DFT results

Task: estimate the DFT (PBEsol) result for the indium aluminum oxide InAlO3 (space group R3m).
Answer: stiffness matrix element C33 324.1 GPa, stiffness matrix element C44 105.3 GPa, Poisson's ratio (Hill) 0.304, polycrystalline P-wave velocity 7.389 km s⁻¹, polycrystalline shear wave velocity 3.919 km s⁻¹ and ΘD (elastic) 587.6 K

Task: estimate the PET-MAD-S 1.6 (machine-learned potential) result for PtAgCuZn intermetallic (space group Pmm2).
Answer: V/N 14.5 Å3/atom

Task: estimate the DFT (PBE) result for the point defect V_B^× (6-fold site) in niobium iron boride NbFeB (space group P31m) (27-site supercell, all Δμ = 0 relative to the elemental phases) (remark: doubtful: it includes the strain energy of another functional's geometry).
Answer: defect formation energy 1.87 eV

Q: What does DFT (PBE) give for the (001) face of yttrium cadmium zirconium oxide Y2CdZrO6 (space group P21/c) (11.5 Å thick layer)?
A: The E_surf is 1.12 J/m2.

Task: estimate the DFT (PBEsol) result for the hafnium zirconium oxide Hf3ZrO8 (space group P-42m).
Answer: a-axis length 5.048 angstrom and cell length c 5.153 angstrom

As measured, the (110) surface of GaP (F-43m) has a surface energy of 1.9 J/m² (zinc-blende, (110) face).
Task: estimate the rSCAN result for the (110) face of zincblende gallium monophosphide (5.8 Å thick layer).
Answer: E_surf 0.96 J/m2

Q: What does MACE-MPA-0 (machine-learned potential) give for PtPdGeSi (space group Pmn21)?
A: The min. optical phonon freq. at Γ (imag. as negative) is 52.84 cm⁻¹.

Experimentally, MgTiO3 (ilmenite structure, R-3) has a longitudinal speed of sound of 8.38 km/s (polycrystal).
Task: estimate the DFT (PBE) result for magnesium titanium trioxide (space group C2/m).
Answer: directionally averaged hole effective mass (harmonic mean) 2.598 m0, shear modulus (VRH average) 55.55 GPa, E_VRH 143.1 GPa, Poisson's ratio (Hill) 0.288 and polycrystalline P-wave velocity 7.439 km s⁻¹